Computed values

Within DFT (r2SCAN), an O atom (neighbours Ga at 1.81 Å (which has 4 O), Ga at 1.81 Å (4 O), In at 2.46 Å (5 O); 2.62 Å from the defect) at interstitial H (charge -1; as H on metal; nearest metals In at 1.9 Å, In at 2.0 Å, Ga at 3.2 Å, Ga at 3.3 Å and Ga at 3.4 Å) in am-InGaZnO4 (remark: such values missed their lab check; a learned potential made the glass; usually not the lowest form at this charge; includes a lasting rearrangement of the glass) is found to have a ¹⁷O quadrupole coupling constant (C_Q) of 5.14 MHz and an asymmetry parameter of the nuclear quadrupole interaction of 0.09.
An O atom (bonded to 1 Ga and 2 Zn; 3.62 Å from the defect) at an O vacancy holding two H (charge +2; as one H on metal and a hydroxyl; the missing O was bonded to 2 Ga and 1 Zn; nearest metals Ga at 1.4 Å, Zn at 1.9 Å, Ga at 2.3 Å, Zn at 3.6 Å and Zn at 3.6 Å) in a-GaZnO (Ga:Zn = 1:5) was studied in DFT (r2SCAN) (remark: such values missed their lab check; a learned potential made the glass; includes a lasting rearrangement of the glass), where its ¹⁷O quadrupole coupling constant (C_Q) equals 4.49 MHz and its asymmetry parameter of the nuclear quadrupole interaction equals 0.41.
An O atom (bonded to 3 Ga; 2.87 Å from the defect) at an O vacancy holding two H (charge 0; as two H on metals; the missing O was bonded to 1 Ga and 3 Zn; nearest metals Ga at 1.9 Å, Zn at 2.0 Å, Zn at 2.0 Å, Zn at 2.3 Å and Ga at 3.4 Å) in amorphous In-Ga-Zn-O (In:Ga:Zn = 1:3:6) was studied in DFT (r2SCAN) (remark: such values missed their lab check; a learned potential made the glass), where its ¹⁷O quadrupole coupling constant (C_Q) equals 6.04 MHz and its asymmetry parameter of the nuclear quadrupole interaction equals 0.37.
Within r2SCAN with semicore states, an O atom (bonded to 1 In and 3 Zn at 1.91 to 2.16 Å) (the 2nd highest in coupling of 3 such) in amorphous In-Zn oxide (In:Zn = 1:3) (defect-free, quenched sample 4) (remark: such values missed their lab check; a learned potential made the glass) is found to have a ¹⁷O quadrupole coupling constant (C_Q) of 1.39 MHz.
Within LAK on r2SCAN geometries, an O atom (bonded to 2 In and 2 Ga; 3.51 Å from the defect) at interstitial H (charge +1; as a hydroxyl; nearest metals In at 2.7 Å, In at 2.7 Å, In at 2.8 Å, In at 3.0 Å and In at 3.1 Å) in amorphous In-Ga-Zn-O (In:Ga:Zn = 4:1:1) (remark: such values missed their lab check; a learned potential made the glass; the structure isn't a minimum in HSE06; includes a lasting rearrangement of the glass) is found to have a ¹⁷O quadrupole coupling constant (C_Q) of -1.80 MHz.
An O atom (bonded to 1 In and 2 Ga; 3.80 Å from the defect) at an O vacancy holding one H (charge -1; as H on metal; the missing O was bonded to 3 In and 1 Ga; nearest metals In at 2.0 Å, Ga at 2.1 Å, In at 2.2 Å, In at 2.4 Å and Ga at 3.2 Å) in amorphous In-Ga oxide (In:Ga = 1:1) was studied in LAK on r2SCAN geometries (remark: such values missed their lab check; a learned potential made the glass; it may ionize in a larger cell; metals trap two of the electrons, and in HSE06 such forms are almost never as stable as charge +1), where its ¹⁷O quadrupole coupling constant (C_Q) equals 4.72 MHz.
Within DFT (r2SCAN), an O atom (bonded to 1 Ga and 2 Zn; to 1 In, 1 Ga and 2 Zn without the defect; 2.75 Å from the defect) at interstitial H (charge -1; as H on metal; nearest metals Zn at 1.7 Å, In at 1.9 Å, Zn at 2.7 Å, Ga at 2.9 Å and Zn at 3.4 Å) in amorphous In-Ga-Zn-O (In:Ga:Zn = 1:1:2) (remark: such values missed their lab check; a learned potential made the glass; usually not the lowest form at this charge; includes a lasting rearrangement of the glass) is found to have a ¹⁷O quadrupole coupling constant (C_Q) of -2.88 MHz and an asymmetry parameter of the nuclear quadrupole interaction of 0.32.
Within HSE06 on r2SCAN geometries, an O atom (bonded to 2 In, 1 Ga and 1 Zn at 1.84 to 2.34 Å) in amorphous In-Ga-Zn-O (In:Ga:Zn = 2:2:1) (undefected host, quenched structure no. 1) (remark: such values missed their lab check; a learned potential made the glass) is found to have a ¹⁷O quadrupole coupling constant (C_Q) of 3.56 MHz.
An O atom (bonded to 1 In and 3 Zn; 3.24 Å from the defect) at an O vacancy (charge 0; the missing O was bonded to 1 In and 3 Zn; nearest metals In at 1.7 Å, Zn at 1.7 Å, Zn at 1.7 Å, Zn at 2.6 Å and Zn at 3.3 Å) in a-InZnO (In:Zn = 1:1) was studied in HSE06 on r2SCAN geometries (remark: such values missed their lab check; a learned potential made the glass), where its ¹⁷O quadrupole coupling constant (C_Q) equals 1.75 MHz.
Within HSE06 on r2SCAN geometries, an O atom (bonded to 4 In; 3.02 Å from the defect) at an O vacancy holding one H (charge -1; as H on metal; the missing O was bonded to 3 In; nearest metals In at 2.1 Å, In at 2.2 Å, In at 2.3 Å, In at 2.6 Å and In at 3.6 Å) in amorphous In-Ga-Zn oxide (In:Ga:Zn = 10:1:1) (remark: such values missed their lab check; a learned potential made the glass; it may ionize in a larger cell; metals trap two of the electrons, and in HSE06 such forms are almost never as stable as charge +1) is found to have a ¹⁷O quadrupole coupling constant (C_Q) of 2.13 MHz.
An O atom (bonded to 3 Ga; 2.63 Å from the defect) at interstitial H (charge -1; as a hydroxyl; nearest metals Ga at 2.4 Å, Zn at 2.5 Å, Zn at 2.5 Å, Ga at 2.8 Å and In at 3.0 Å) in amorphous In-Ga-Zn-O (In:Ga:Zn = 1:4:1) was studied in HSE06 on r2SCAN geometries (remark: such values missed their lab check; a learned potential made the glass; it may ionize in a larger cell; metals trap two of the electrons, and in HSE06 such forms are almost never as stable as charge +1), where its ¹⁷O quadrupole coupling constant (C_Q) equals 4.76 MHz.
Within DFT (r2SCAN), an O atom (bonded to 1 Ga and 3 Zn; 3.13 Å from the defect) at an O vacancy (charge +2; the missing O was bonded to 1 In, 1 Ga and 2 Zn; nearest metals In at 2.4 Å, Zn at 2.5 Å, Zn at 2.8 Å, Ga at 3.0 Å and Ga at 3.3 Å) in amorphous In-Ga-Zn-O (In:Ga:Zn = 1:3:2) (remark: such values missed their lab check; a learned potential made the glass) is found to have a ¹⁷O quadrupole coupling constant (C_Q) of -2.97 MHz and an asymmetry parameter of the nuclear quadrupole interaction of 0.62.
Within HSE06 on r2SCAN geometries, an O atom (bonded to 2 In and 1 Ga; 3.37 Å from the defect) at an O vacancy holding one H (charge -1; as H on metal; the missing O was bonded to 1 In and 2 Ga; nearest metals Ga at 1.7 Å, Ga at 1.9 Å, In at 2.0 Å, In at 3.2 Å and Ga at 3.2 Å) in a-InGaO (In:Ga = 3:1) (remark: such values missed their lab check; a learned potential made the glass; it may ionize in a larger cell; metals trap two of the electrons, and in HSE06 such forms are almost never as stable as charge +1) is found to have a ¹⁷O quadrupole coupling constant (C_Q) of 4.07 MHz.
An O atom (bonded to 2 In and 1 Ga; 3.56 Å from the defect) at an O vacancy holding two H (charge 0; as two H on metals; the missing O was bonded to 1 Ga and 3 Zn; nearest metals Zn at 1.7 Å, Zn at 1.9 Å, Zn at 1.9 Å, Ga at 2.4 Å and In at 3.5 Å) in amorphous In-Ga-Zn-O (In:Ga:Zn = 1:2:1) was studied in DFT (r2SCAN) (remark: such values missed their lab check; a learned potential made the glass; includes a lasting rearrangement of the glass), where its ¹⁷O quadrupole coupling constant (C_Q) equals 4.91 MHz and its asymmetry parameter of the nuclear quadrupole interaction equals 0.61.
An O atom (bonded to 1 In, 1 Ga and 1 Zn; 3.05 Å from the defect) at an O vacancy (charge 0; the missing O was bonded to 1 In and 2 Ga; nearest metals Ga at 1.6 Å, Ga at 1.6 Å, In at 2.1 Å, Zn at 3.2 Å and In at 3.2 Å) in amorphous In-Ga-Zn oxide (In:Ga:Zn = 2:1:1) was studied in LAK on r2SCAN geometries (remark: such values missed their lab check; a learned potential made the glass), where its ¹⁷O quadrupole coupling constant (C_Q) equals 5.34 MHz.
An O atom (bonded to 1 In and 2 Ga; 3.07 Å from the defect) at an O vacancy holding two H (charge 0; as two H on metals; the missing O was bonded to 4 Ga; nearest metals Ga at 1.6 Å, Ga at 2.1 Å, Ga at 2.3 Å, Ga at 2.3 Å and Ga at 3.2 Å) in a-InGaO (In:Ga = 1:2) was studied in DFT (r2SCAN) (remark: such values missed their lab check; a learned potential made the glass), where its ¹⁷O quadrupole coupling constant (C_Q) equals 5.24 MHz and its asymmetry parameter of the nuclear quadrupole interaction equals 0.72.
Within HSE06 on r2SCAN geometries, an O atom (bonded to 1 In, 1 Ga and 1 Zn at 1.84 to 2.10 Å) in amorphous In-Ga-Zn-O (In:Ga:Zn = 4:2:3) (undefected host, quenched structure no. 1) (remark: such values missed their lab check; a learned potential made the glass) is found to have a ¹⁷O quadrupole coupling constant (C_Q) of 5.79 MHz.
Within DFT (r2SCAN), an O atom (bonded to 4 In; to 5 In without the defect; 2.76 Å from the defect) at an O vacancy holding two H (charge +2; as one H on metal and a hydroxyl; the missing O was bonded to 4 In; nearest metals In at 2.1 Å, In at 2.2 Å, In at 2.3 Å, In at 2.6 Å and In at 3.6 Å) in a-InGaO (In:Ga = 2:1) (remark: such values missed their lab check; a learned potential made the glass) is found to have a ¹⁷O quadrupole coupling constant (C_Q) of -2.32 MHz and an asymmetry parameter of the nuclear quadrupole interaction of 0.18.
An O atom (bonded to 2 In and 2 Zn at 2.01 to 2.26 Å) in a-InZnO (In:Zn = 2:1) (undefected host, quenched structure no. 2) was studied in HSE06 on r2SCAN geometries (remark: such values missed their lab check; a learned potential made the glass; the sign means little, as η is near 1), where its ¹⁷O quadrupole coupling constant (C_Q) equals -2.44 MHz.
Within HSE06 on r2SCAN geometries, an O atom (bonded to 3 In and 1 Ga at 1.95 to 2.18 Å) in amorphous In-Ga-Zn oxide (In:Ga:Zn = 3:1:1) (defect-free, quenched sample 3) (remark: such values missed their lab check; a learned potential made the glass) is found to have a ¹⁷O quadrupole coupling constant (C_Q) of 2.36 MHz.
Within DFT (r2SCAN), an O atom (bonded to 2 In and 2 Zn; 3.56 Å from the defect) at interstitial H (charge -1; as a hydroxyl; nearest metals Zn at 2.6 Å, In at 2.7 Å, In at 2.7 Å, Zn at 2.9 Å and In at 2.9 Å) in amorphous In-Ga-Zn-O (In:Ga:Zn = 2:1:2) (remark: such values missed their lab check; a learned potential made the glass; it may ionize in a larger cell; metals trap two of the electrons, and in HSE06 such forms are almost never as stable as charge +1; the sign means little, as η is near 1) is found to have a ¹⁷O quadrupole coupling constant (C_Q) of 1.76 MHz and an asymmetry parameter of the nuclear quadrupole interaction of 0.98.
An O atom (bonded to 2 In and 2 Zn; 3.70 Å from the defect) at interstitial H (charge +1; as a hydroxyl; nearest metals Zn at 2.3 Å, Zn at 2.3 Å, Zn at 2.7 Å, Zn at 2.7 Å and Ga at 2.8 Å) in amorphous In-Ga-Zn-O (In:Ga:Zn = 2:1:3) was studied in HSE06 on r2SCAN geometries (remark: such values missed their lab check; a learned potential made the glass), where its ¹⁷O quadrupole coupling constant (C_Q) equals 1.91 MHz.